Simulation summary

When polar orthorhombic (Pca21) ZrO2 with Sn on 12.5% of the cation sites (stress-free, one quasi-random Zr28Sn4O64 cell, single domain, axis 1 the long one and 3 along the polarization as counted from fluorite) is calculated with r²SCAN+rVV10 (remark: not checked against measurements), the second-order elastic constant C44 is 85 GPa, the second-order elastic constant C55 is 74 GPa and the second-order elastic constant C66 is 118 GPa. When polar orthorhombic (Pca21) ZrO2 with La on 6.25% of the cation sites and compensating vacancies on 1.56% of the O sites, with the dopants filling adjacent cation planes in turn, normal to the polar phase's b axis (σ = 0, Zr30La2O63 simulation cell, monodomain, direction 1 = longest axis, direction 3 = +P defined from the fluorite structure) is calculated with DFT (LDA) (remark: not checked against measurements), the second-order elastic constant C44 is 82 GPa, the second-order elastic constant C55 is 79 GPa and the second-order elastic constant C66 is 110 GPa. We ran DFT (r2SCAN) on polar orthorhombic (Pca21) Hf0.5Zr0.5O2 with Dy on 12.5% of the cation sites and compensating vacancies on 3.12% of the O sites (stress-free, one quasi-random Hf14Zr14Dy4O62 cell, single domain, axis 1 the long one and 3 along the polarization as counted from fluorite) (remark: not checked against measurements) and found that its second-order elastic constant C44 is 74 GPa, its second-order elastic constant C55 is 58 GPa and its second-order elastic constant C66 is 97 GPa. We ran DFT (r2SCAN) on the polar Pca2₁ phase of HfO2 with 6.25 cat.% Ce ((111)-oriented film, ε = -3% (biaxial), one Hf30Ce2O64 special quasirandom structure, monodomain, x1 along the long cell axis, x3 along P referenced to fluorite) (remark: not checked against measurements) and found that its second-order elastic constant C44 is 94 GPa, its second-order elastic constant C55 is 96 GPa and its second-order elastic constant C66 is 138 GPa. We ran r²SCAN+rVV10 on HfO2 (polar orthorhombic Pca2₁) doped with Sr on 6.25% of the cation sublattice and charge-balanced by vacancies on 3.12% of O sites ((001)-oriented film, ε = 0% (biaxial), one Hf30Sr2O62 special quasirandom structure, monodomain, x1 along the long cell axis, x3 along P referenced to fluorite) (remark: not checked against measurements) and found that its second-order elastic constant C44 is 92 GPa, its second-order elastic constant C55 is 82 GPa and its second-order elastic constant C66 is 113 GPa. We ran DFT (LDA) on polar orthorhombic (Pca21) Hf0.5Zr0.5O2 with Gd on 6.25% of the cation sites and compensating vacancies on 1.56% of the O sites ((111) film at -2% biaxial strain, one quasi-random Hf15Zr15Gd2O63 cell, single domain, axis 1 the long one and 3 along the polarization as counted from fluorite) (remark: not checked against measurements) and found that its second-order elastic constant C44 is 86 GPa, its second-order elastic constant C55 is 88 GPa and its second-order elastic constant C66 is 126 GPa. We ran DFT (r2SCAN) on polar orthorhombic (Pca21) ZrO2 ((101) film, equibiaxial strain -3%, single domain, long axis labelled 1, polarization axis labelled 3 with its sense taken from the fluorite parent) (remark: not checked against measurements) and found that its second-order elastic constant C44 is 94 GPa, its second-order elastic constant C55 is 92 GPa and its second-order elastic constant C66 is 139 GPa. When Hf0.5Zr0.5O2 (polar orthorhombic Pca2₁) doped with Ca on 3.12% of the cation sublattice and charge-balanced by vacancies on 1.56% of O sites ((111)-oriented film, ε = +3% (biaxial), one Zr16Hf15CaO63 special quasirandom structure, monodomain, x1 along the long cell axis, x3 along P referenced to fluorite) is calculated with DFT (r2SCAN) (remark: not checked against measurements), the second-order elastic constant C44 is 68 GPa, the second-order elastic constant C55 is 25 GPa and the second-order elastic constant C66 is 74 GPa. We ran DFT (LDA) on Hf0.5Zr0.5O2 (polar orthorhombic Pca2₁) doped with La on 6.25% of the cation sublattice and charge-balanced by vacancies on 1.56% of O sites ((111)-oriented film, ε = -1% (biaxial), one Hf15Zr15La2O63 special quasirandom structure, monodomain, x1 along the long cell axis, x3 along P referenced to fluorite) (remark: not checked against measurements) and found that its second-order elastic constant C44 is 88 GPa, its second-order elastic constant C55 is 87 GPa and its second-order elastic constant C66 is 120 GPa. When polar orthorhombic (Pca21) HfO2 with Sn on 12.5% of the cation sites (stress-free, one quasi-random Hf28Sn4O64 cell, single domain, axis 1 the long one and 3 along the polarization as counted from fluorite) is calculated with r²SCAN+rVV10 (remark: not checked against measurements), the second-order elastic constant C44 is 97 GPa, the second-order elastic constant C55 is 87 GPa and the second-order elastic constant C66 is 135 GPa. We ran DFT-PBEsol on HfO2 (polar orthorhombic Pca2₁) doped with Sc on 6.25% of the cation sublattice and charge-balanced by vacancies on 1.56% of O sites ((111)-oriented film, ε = -2% (biaxial), one Hf30Sc2O63 special quasirandom structure, monodomain, x1 along the long cell axis, x3 along P referenced to fluorite) (remark: not checked against measurements) and found that its second-order elastic constant C44 is 87 GPa, its second-order elastic constant C55 is 93 GPa and its second-order elastic constant C66 is 130 GPa. When polar orthorhombic (Pca21) HfO2 ((011) film, equibiaxial strain +1%, single domain, long axis labelled 1, polarization axis labelled 3 with its sense taken from the fluorite parent) is calculated with r²SCAN+rVV10 (remark: not checked against measurements), the second-order elastic constant C44 is 98 GPa, the second-order elastic constant C55 is 92 GPa and the second-order elastic constant C66 is 136 GPa. We ran hybrid DFT (HSE06) on Hf0.5Zr0.5O2 (polar orthorhombic Pca2₁) doped with Mg on 9.38% of the cation sublattice and charge-balanced by vacancies on 4.69% of O sites (zero stress, single Zr15Hf14Mg3O61 SQS, single domain, axis 1 ∥ long axis, axis 3 ∥ P (fluorite reference)) (remark: not checked against measurements) and found that its second-order elastic constant C44 is 64 GPa, its second-order elastic constant C55 is 56 GPa and its second-order elastic constant C66 is 84 GPa. We ran r²SCAN+rVV10 on the polar Pca2₁ phase of Hf0.5Zr0.5O2 with 12.5 cat.% Ce ((111)-oriented film, ε = -2% (biaxial), one Hf14Zr14Ce4O64 special quasirandom structure, monodomain, x1 along the long cell axis, x3 along P referenced to fluorite) (remark: not checked against measurements) and found that its second-order elastic constant C44 is 86 GPa, its second-order elastic constant C55 is 88 GPa and its second-order elastic constant C66 is 125 GPa. We ran DFT (r2SCAN) on polar orthorhombic (Pca21) ZrO2 with Sr on 3.12% of the cation sites and compensating vacancies on 1.56% of the O sites ((111) film at 0% biaxial strain, one quasi-random Zr31SrO63 cell, single domain, axis 1 the long one and 3 along the polarization as counted from fluorite) (remark: not checked against measurements) and found that its second-order elastic constant C44 is 82 GPa, its second-order elastic constant C55 is 76 GPa and its second-order elastic constant C66 is 108 GPa. When polar orthorhombic (Pca21) HfO2 with Sc on 12.5% of the cation sites and compensating vacancies on 3.12% of the O sites (stress-free, one quasi-random Hf28Sc4O62 cell, single domain, axis 1 the long one and 3 along the polarization as counted from fluorite) is calculated with DFT-PBEsol (remark: not checked against measurements), the second-order elastic constant C44 is 76 GPa, the second-order elastic constant C55 is 74 GPa and the second-order elastic constant C66 is 108 GPa. When polar o-phase (Pca21) HfO2 containing uncompensated O vacancies at a site concentration of 1.56% (epitaxial (111) film, +2% in-plane biaxial strain, Hf32O63 supercell, single domain, 1 = long axis, 3 = direction of P with fluorite as reference) is calculated with DFT-PBEsol (remark: not checked against measurements), the second-order elastic constant C44 is 85 GPa, the second-order elastic constant C55 is 73 GPa and the second-order elastic constant C66 is 117 GPa. When polar orthorhombic (Pca21) ZrO2 with Y on 12.5% of the cation sites and compensating vacancies on 3.12% of the O sites, with the dopants filling adjacent cation planes in turn, normal to the polar phase's a axis (stress-free, Zr28Y4O62 cell, single domain, axis 1 the long one and 3 along the polarization as counted from fluorite) is calculated with hybrid DFT (HSE06) (remark: not checked against measurements; the polar phase is strongly distorted), the second-order elastic constant C44 is 62 GPa, the second-order elastic constant C55 is 56 GPa and the second-order elastic constant C66 is 87 GPa. When polar orthorhombic (Pca21) Hf0.5Zr0.5O2 with Gd on 6.25% of the cation sites, Sc on 6.25% of the cation sites and compensating vacancies on 3.12% of the O sites (stress-free, one quasi-random Hf14Zr14Gd2Sc2O62 cell, single domain, axis 1 the long one and 3 along the polarization as counted from fluorite) is calculated with r²SCAN+rVV10 (remark: not checked against measurements; the polar phase is strongly distorted), the second-order elastic constant C44 is 67 GPa, the second-order elastic constant C55 is 56 GPa and the second-order elastic constant C66 is 89 GPa. We ran hybrid DFT (HSE06) on polar orthorhombic (Pca21) HfO2 with Sm on 18.8% of the cation sites and compensating vacancies on 4.69% of the O sites (stress-free, one quasi-random Hf26Sm6O61 cell, single domain, axis 1 the long one and 3 along the polarization as counted from fluorite) (remark: not checked against measurements; the polar phase is strongly distorted) and found that its second-order elastic constant C44 is 79 GPa, its second-order elastic constant C55 is 62 GPa and its second-order elastic constant C66 is 77 GPa. We ran DFT-PBEsol on Al/F co-substituted polar orthorhombic Hf0.5Zr0.5O2, Al at 12.5% of the cation sublattice and F at 6.25% of the anion sublattice (zero stress, single Hf14Zr14Al4O60F4 SQS, single domain, axis 1 ∥ long axis, axis 3 ∥ P (fluorite reference)) (remark: not checked against measurements; a more distorted form of the stress-free polar phase is lower) and found that its second-order elastic constant C44 is 74 GPa, its second-order elastic constant C55 is 48 GPa and its second-order elastic constant C66 is 91 GPa. We ran DFT (LDA) on polar orthorhombic (Pca21) Hf0.5Zr0.5O2 ((101) film at +3% biaxial strain, one quasi-random Hf16Zr16O64 cell, single domain, axis 1 the long one and 3 along the polarization as counted from fluorite) (remark: not checked against measurements) and found that its second-order elastic constant C44 is 77 GPa, its second-order elastic constant C55 is 59 GPa and its second-order elastic constant C66 is 108 GPa. We ran DFT-PBEsol on polar orthorhombic (Pca21) ZrO2 with La on 6.25% of the cation sites, compensating vacancies on 1.56% of the O sites and uncompensated vacancies on 1.56% of the O sites (stress-free, one quasi-random Zr30La2O62 cell, single domain, axis 1 the long one and 3 along the polarization as counted from fluorite) (remark: not checked against measurements; the gap is narrow, which makes responses unsure) and found that its second-order elastic constant C44 is 77 GPa, its second-order elastic constant C55 is 72 GPa and its second-order elastic constant C66 is 101 GPa. When polar orthorhombic (Pca21) ZrO2 with Al on 6.25% of the cation sites and compensating vacancies on 1.56% of the O sites ((001) film at -1% biaxial strain, one quasi-random Zr30Al2O63 cell, single domain, axis 1 the long one and 3 along the polarization as counted from fluorite) is calculated with r²SCAN+rVV10 (remark: not checked against measurements), the second-order elastic constant C44 is 65 GPa, the second-order elastic constant C55 is 52 GPa and the second-order elastic constant C66 is 103 GPa. When HfO2 (polar orthorhombic Pca2₁) doped with In on 6.25% of the cation sublattice and charge-balanced by vacancies on 1.56% of O sites ((001)-oriented film, ε = -2% (biaxial), one Hf30In2O63 special quasirandom structure, monodomain, x1 along the long cell axis, x3 along P referenced to fluorite) is calculated with DFT (LDA) (remark: not checked against measurements), the second-order elastic constant C44 is 92 GPa, the second-order elastic constant C55 is 100 GPa and the second-order elastic constant C66 is 141 GPa. We ran r²SCAN+rVV10 on the polar Pca2₁ phase of Hf0.5Zr0.5O2 with 6.25 cat.% Al and 6.25 cat.% Ta (zero stress, single Hf14Zr14Al2Ta2O64 SQS, single domain, axis 1 ∥ long axis, axis 3 ∥ P (fluorite reference)) (remark: not checked against measurements) and found that its second-order elastic constant C44 is 87 GPa, its second-order elastic constant C55 is 80 GPa and its second-order elastic constant C66 is 120 GPa. When polar orthorhombic (Pca21) Hf0.5Zr0.5O2 with Sr on 3.12% of the cation sites and compensating vacancies on 1.56% of the O sites ((111) film at -2% biaxial strain, one quasi-random Zr16Hf15SrO63 cell, single domain, axis 1 the long one and 3 along the polarization as counted from fluorite) is calculated with r²SCAN+rVV10 (remark: not checked against measurements), the second-order elastic constant C44 is 92 GPa, the second-order elastic constant C55 is 95 GPa and the second-order elastic constant C66 is 127 GPa. We ran r²SCAN+rVV10 on HfO2 (polar orthorhombic Pca2₁) doped with Pr on 6.25% of the cation sublattice and charge-balanced by vacancies on 1.56% of O sites (zero stress, single Hf30Pr2O63 SQS, single domain, axis 1 ∥ long axis, axis 3 ∥ P (fluorite reference)) (remark: not checked against measurements) and found that its second-order elastic constant C44 is 92 GPa, its second-order elastic constant C55 is 85 GPa and its second-order elastic constant C66 is 122 GPa. We ran r²SCAN+rVV10 on the polar Pca2₁ phase of ZrO2 with 6.25 cat.% Ti ((001)-oriented film, ε = +3% (biaxial), one Zr30Ti2O64 special quasirandom structure, monodomain, x1 along the long cell axis, x3 along P referenced to fluorite) (remark: not checked against measurements) and found that its second-order elastic constant C44 is 75 GPa, its second-order elastic constant C55 is 20 GPa and its second-order elastic constant C66 is 71 GPa. We ran DFT (r2SCAN) on polar orthorhombic (Pca21) Hf0.5Zr0.5O2 with Sc on 12.5% of the cation sites and compensating vacancies on 3.12% of the O sites ((111) film at 0% biaxial strain, one quasi-random Hf14Zr14Sc4O62 cell, single domain, axis 1 the long one and 3 along the polarization as counted from fluorite) (remark: not checked against measurements) and found that its second-order elastic constant C44 is 69 GPa, its second-order elastic constant C55 is 55 GPa and its second-order elastic constant C66 is 90 GPa. When polar orthorhombic (Pca21) ZrO2 with Si on 6.25% of the cation sites and uncompensated vacancies on 1.56% of the O sites (stress-free, one quasi-random Zr30Si2O63 cell, single domain, axis 1 the long one and 3 along the polarization as counted from fluorite) is calculated with r²SCAN+rVV10 (remark: not checked against measurements), the second-order elastic constant C44 is 80 GPa, the second-order elastic constant C55 is 55 GPa and the second-order elastic constant C66 is 94 GPa. We ran DFT (LDA) on polar orthorhombic (Pca21) ZrO2 with La on 12.5% of the cation sites, Si on 6.25% of the cation sites and compensating vacancies on 3.12% of the O sites (stress-free, one quasi-random Zr26La4Si2O62 cell, single domain, axis 1 the long one and 3 along the polarization as counted from fluorite) (remark: not checked against measurements; the polar phase is strongly distorted) and found that its second-order elastic constant C44 is 60 GPa, its second-order elastic constant C55 is 49 GPa and its second-order elastic constant C66 is 75 GPa.